trigonal Hf3S3Se2Te (P3m1)
functional: r2SCAN+rVV10
min. optical phonon freq. at Γ (imag. as negative): 17.93 cm^-1

TaNbWMo (I4/mmm), -1.5% biaxial strain in the (001) plane
functional: DFT-PBEsol
min. optical phonon freq. at Γ (imag. as negative): 126.2 cm^-1

rhombohedral ordered In0.6Al0.4As (R3m), at a pressure of 3 GPa
functional: DFT-r2SCAN
min. optical phonon freq. at Γ (imag. as negative): 33.66 cm^-1

tetragonal Ca2OSe (I-42d)
functional: DFT-r2SCAN
min. optical phonon freq. at Γ (imag. as negative): 77.60 cm^-1

TiVNb2N2 (Imm2)
functional: PET-OMAD-S (machine-learned potential)
min. optical phonon freq. at Γ (imag. as negative): 170.6 cm^-1

scheelite-type CaMoO4 (I41/a), +1% biaxial strain in the (110) plane, other dimensions held
functional: DFT-HSE06
min. optical phonon freq. at Γ (imag. as negative): 113.3 cm^-1

rhombohedral AuBa2Si (R3m)
functional: DFT-PBEsol
min. optical phonon freq. at Γ (imag. as negative): 57.44 cm^-1
ρ_ph(300 K) in the ab plane: 66.64 micro-ohm cm
c-axis electron-phonon resistivity at 300 K: 134.8 micro-ohm cm
e-ph coupling constant: 0.546
mean free path of electrons at 300 K: 4.184 nm

cubic InZnNiTi (F-43m)
functional: DFT-PBEsol
min. optical phonon freq. at Γ (imag. as negative): 126.5 cm^-1

KAuF6 (R-3m)
functional: DFT (LDA)
min. optical phonon freq. at Γ (imag. as negative): -66.92 cm^-1

tetragonal GeSi5 (I-4m2)
functional: DFT-PBEsol
min. optical phonon freq. at Γ (imag. as negative): 107.3 cm^-1
average lattice thermal conductivity at 300 K: 54.31 W m⁻¹ K⁻¹
300 K lattice thermal conductivity (LTC) transverse to the c axis: 58.63 W m⁻¹ K⁻¹
orientation-averaged phonon thermal conductivity at 300 K for isotopically pure material: 59.35 W m⁻¹ K⁻¹

Rb2K3AgO2Te (Pmm2), +3% biaxial strain in the (100) plane, other dimensions held
functional: DFT-r2SCAN
min. optical phonon freq. at Γ (imag. as negative): 47.00 cm^-1
average high-frequency dielectric constant: 3.170
static refractive index n(0) averaged over directions: 1.780

tetragonal Au2LaGeSi (I4mm)
functional: DFT-HSE06
min. optical phonon freq. at Γ (imag. as negative): 49.85 cm^-1

cubic Ag3Li (Pm-3m), cell parameters taken from PtAg3
functional: DFT-HSE06
min. optical phonon freq. at Γ (imag. as negative): 104.0 cm^-1

monoclinic PbTl2HgCl4 (C2/m), -3% biaxial strain parallel to (100), zero out-of-plane strain
functional: DFT-PBEsol
min. optical phonon freq. at Γ (imag. as negative): 21.44 cm^-1
average high-frequency dielectric constant: 5.962
static refractive index n(0) averaged over directions: 2.442

orthorhombic Hf4C3O (Cmmm)
functional: PET-OMAD-S (machine-learned potential)
min. optical phonon freq. at Γ (imag. as negative): 125.3 cm^-1

BaAgAuF6 (C2), +4.5% shear strain between [001] and [010]
functional: DFT-HSE06
min. optical phonon freq. at Γ (imag. as negative): 34.89 cm^-1